optB88-vdW//r2SCAN+rVV10 gives the reaction Mo(C6H6)2 → Mo(C6H6)* + C6H6 at a full inhibitor layer of acetylacetone (enol) (bound by Hacac + NH2* → C5H7O2* + NH3; 3.4 per nm²), less one molecule per cell, on NH2/NH-terminated amorphous Si3N4 (4.3 NH2/nm², 4.3 NH/nm²) (supercell area of 1.16 nm²) (remark: not checked against measurements; a structure isn't fully relaxed; an unconfirmed saddle; its edge-sharing tetrahedra may be unusually reactive; one patch of a glass that a learned potential made; the slab has a lower form) an E_TS − E(separated reactants) of 1.36 eV and a shift of the transition-state energy by the inhibitor, inhibited less uninhibited surface, each at its best site of 0.33 eV.

r2SCAN on r2SCAN+rVV10 geometries predicts that one Cl2 molecule in porous carbon-doped oxide (SiCOH) with a methyl-to-silicon ratio of 2:3 (Si27C18O45H54 supercell) (most favorable site in one cell, center to nearest glass atom 2.83 Å before insertion, shortest contact after insertion 2.86 Å for Cl–O) (remark: not checked against measurements; the glass is a bond-switching model; for the intact gas, which may also react with the glass) has a binding energy of the dissolved species in the host (free gas as zero, negative if bound) of -0.19 eV.

r2SCAN + dilute-defect thermodynamics predicts that the silicon vacancy (VSi) in Si1 Zr2 (I4/mcm) (remark: not checked against measurements) has an effective defect formation energy in the stoichiometric compound at low temperature of 2.51 eV.

r2SCAN-D4/SMD//B3LYP-D4 gives the breaking of the Si-O bond in a cluster model of SiO2, Si(OSiH3)(OH)2-OSiH3, by HF with H3O⁺ participation in the aqueous phase (associative reaction path, 1 M etchant as a preformed complex, 3 added explicit waters) (remark: this method missed its lab check) a reactant-complex free energy at 25 °C, referenced to the free reactants of 28.7 kJ mol⁻¹, a free energy of TS1 with respect to the isolated reactants at 25 °C (Si–F formation with 3 H transfers) of 63.9 kJ mol⁻¹, a ΔG of the first intermediate (adduct) vs. separated reactants at 25 °C of 22.1 kJ mol⁻¹, a Gibbs free energy of the second transition state (H transfer) relative to the separated reactants at 25 °C of 48.4 kJ mol⁻¹, a Gibbs free energy of the second intermediate (adduct) relative to the separated reactants at 25 °C of 42.1 kJ mol⁻¹ and a G(TS3, H transfer) − G(isolated reactants) at 25 °C of 41.1 kJ mol⁻¹.

DD-PBE0 gives nitrogen incorporated in place of oxygen in an amorphous oxide of In, Ga and Zn in the atomic ratio 3:1:1 (O site whose first coordination shell was Zn at 1.96, 2.06 and 2.14 Å plus In at 2.08 Å) (remark: a learned potential made the glass; not checked against measurements, and a related check on crystals missed; one site in one model) a (+/-) level's depth below the conduction band minimum of 0.63 eV and a (+/-) level relative to the valence band maximum of 2.55 eV.

r2SCAN+rVV10 gives a free-standing α-Al2O3(0001) slab (corundum, R-3c) with 7 cation layers (clean (2×2) slab, indexed to a 4.8 Å × 4.8 Å × 13.0 Å cell) (remark: the same calculation in HSE06 missed its lab check; the k-mesh can miss a band edge) a mean bulk-based ionization potential (IP) of the top and bottom surfaces of 6.76 eV.

ωB97M-V//ωB97X-D3(BJ) predicts that the gas-phase DEA channel AlCl2(SH) + e⁻ → AlCl2⁻ + SH (remark: not checked against measurements) has a thermodynamic threshold (T = 0 K) of 1.61 eV.

r2SCAN+rVV10 gives a rutile TiO2 supercell (16 formula units) containing 1 oxygen vacancy and 2 Al substituting for Ti (lowest arrangement found, (110) film strained 50% of the way to the lattice of SnO2, space group Cm) (remark: not checked against measurements; the rutile cell can't hold a distortion that may lower it; for one orientation of the dopants) an average Al bond length of 1.932 angstrom, a d_min of Al bonds of 1.889 angstrom, an effective CN of Al atoms of 5.9, a maximum Al displacement from the ideal position of 0.08 angstrom, an average Ti bond length of 1.943 angstrom and a d_min of Ti bonds of 1.762 angstrom.

r2SCAN+rVV10 gives a gain peak (mostly the Si-H stretch of SiH bonded to three C; the higher in wavenumber of 2 such) in the infrared difference spectrum (after less before, reacting groups only, field normal to the surface, 20 cm-1 line width) of the step Si-H* + HfCl4 → Si-HfCl3* + HCl on 4H-SiC(0001), with one H on each top Si atom (1.0 nm² cell) (remark: not checked against measurements; the product may have lower forms) a height-matched single-line IR intensity gained per simulation cell of 13 km/mol.

r2SCAN gives Ge (Fd-3m) (under [100] uniaxial compressive stress) a minimum phonon frequency over q-points commensurate with a small supercell at a compressive strain of 14% (excluding acoustic modes at Γ, imaginary given as negative) of 1.99 THz.

ωB97M-V//ωB97X-D3(BJ) predicts that anion dissociation (TiOF⁻ → TiF + O⁻, gas phase) (remark: not checked against measurements; unsure, as CCSD(T) disagrees; a ground state's spin is unsure) has a ΔE_diss(0 K) of 6.54 eV.

PBEsol gives w-GaN with 12.5% Zr and 4.17% compensating vacancies on the cation sublattice (single-domain, fully relaxed Ga40Zr6N48 supercell, one special quasi-random structure) (remark: not checked against measurements) an elastic stiffness coefficient c11 (Voigt notation) of 284 GPa, an elastic stiffness coefficient c12 (Voigt notation) of 125 GPa, an elastic stiffness coefficient c13 (Voigt notation) of 97 GPa, an elastic stiffness coefficient c33 (Voigt notation) of 264 GPa and an elastic stiffness coefficient c44 (Voigt notation) of 77 GPa.

r2SCAN+rVV10//rev-vdW-DF2 gives the reaction TaCl5(g) + 3/2 Si3H8(g) → TaSi2(s) + 5/2 SiCl2(g) + 6 H2(g) (remark: this method missed its lab check, putting depositions too far uphill) a reaction energy from total electronic energies of 2.29 eV, a Δ_rG at 200 °C, p_i = 1 bar for every gas of -1.33 eV, a Δ_rG at 300 °C, p_i = 1 bar for every gas of -2.00 eV and a Δ_rG at 400 °C, p_i = 1 bar for every gas of -2.68 eV.

HSE06//r2SCAN+rVV10 predicts that a rearranged form of bare β-Ga2O3(010), after replacing 0.7 O per nm² by 2 Br each (1.37 nm² cell) (remark: a rebuilt layer, which a real surface needn't reach) has a modification-induced vacuum level shift, measured against the potential deep inside the slab of -0.88 eV.

ωB97M-V/SMD//B3LYP-D4 with no outer waters gives the aqueous ligand substitution [FeF4(H2O)2]⁻ + F⁻ → [FeF5(H2O)]²⁻ + H2O (remark: this method missed its lab check; the method's mean absolute error on like measurements is 8.1 log units) a log10 of the association constant at 25 °C of 9.7 and a standard Gibbs energy of reaction (Δ_rG°) at 25 °C of -55.1 kJ mol⁻¹.

PBE0-D3(BJ)/SMD//B3LYP-D4 predicts that the aqueous-phase reaction of two molecules of HF with the low-k SiCOH model cluster Si(OSiH3)3–CH3 that breaks the Si–C bond (associative reaction path, 1 M etchant as a preformed complex, 3 added explicit waters) (remark: this method missed its lab check) has a Gibbs free energy barrier at 25 °C (largest rise from the reactants or any preceding minimum) of 179.3 kJ mol⁻¹ and a log10 of the reaction rate per bond in 1/s from the Eyring equation at 25 °C with the preassociated etchant complex at 1 M of -18.6.

r2SCAN gives an In atom (bonded to 5 O; to 6 O without the defect; 1.89 Å from the defect) at an O vacancy (charge 0; the missing O was bonded to 2 In and 1 Zn; nearest metals Zn at 1.6 Å, In at 1.9 Å, In at 1.9 Å, Ga at 3.3 Å and Zn at 3.6 Å) in amorphous InGaZnO4 cooled from the melt at 3 K/ps (remark: such values missed their lab check, which had only other elements; a learned potential made the glass) a ¹¹⁵In nuclear quadrupole coupling constant (C_Q) of 137 MHz and a quadrupolar asymmetry of 0.72.

DD-r2SCAN predicts that Ca on Al's site in wurtzite AlN (P63mc) (net spin 2 μB at charge +1 and 1 μB at charge 0) has a (+/0) level relative to the valence band maximum of 1.00 eV and a (+/0) level's depth below the conduction band minimum of 5.65 eV.

ωB97M-V/C-PCM//B3LYP-D4 gives the aqueous Ge–Si oxidation reaction between H2O2 and the Ge(SiH3)(OH)2–SiH3 molecular cluster model of SiGe (no further explicit waters, etchant at 1 mol/L, one-step oxidation) (remark: this method missed its lab check; probably too high, as this functional overestimates saddles with a long O-O bond) a Gibbs energy of the transition state relative to the separated reactants (Ge-O forms, Si-O forms, Ge-Si breaks, O-O breaks and H transfer, 25 °C) of 160.4 kJ/mol.

DLPNO-CCSD(T)/CBS//B3LYP-D4 plus ωB97M-V/SMD solvation gives Si–Si bond cleavage in the silicon cluster model SiH3-SiH3 by HF2⁻ in aqueous solution (3 extra explicit H2O, [etchant] = 1 M, associative pathway) (remark: this method missed its lab check; the change with temperature is unreliable) a common logarithm of the transition-state theory (TST) rate per bond per second in 1 molar etchant at 80 °C of -3.6.

HSE06 predicts that substitutional defect Zr_W in an unsupported 2H-WTe2 sheet one monolayer thick has a lowest-energy charge state for a mid-gap Fermi level of -1 e, a maximum stable charge state of 0.00 e and a lower end of the range of stable charges of -2 e.

ωB97M-V//ωB97X-D3(BJ) gives an intermediate of the gas-phase ligand exchange Nb(N(CH3)2)5 + AlH3 → NbH(N(CH3)2)4 + AlH2(N(CH3)2) (on the singlet surface, new bonds made with the old ones still present) (remark: not checked against measurements) an enthalpy change from the free reactants at 298 K of -157.0 kJ mol⁻¹.

DD-PBE0 gives Cl on O's site in amorphous In-Zn oxide (In:Zn = 1:1) (at an O site originally bonded to Zn at 1.95 Å, In at 2.05 Å, In at 2.11 Å) (remark: a learned potential made the glass; not checked against measurements; one site in one model; includes a lasting rearrangement of the glass) a (+/-) level's depth below the conduction band minimum of -0.85 eV.

ωB97M-V//ωB97X-D3(BJ) gives gaseous TaEt (name: ethyltantalum) an energy change on relaxation and rearrangement of the cation after vertical ionization of -0.21 eV and an energy of the relaxed anion relative to the anion at the neutral geometry of -0.07 eV.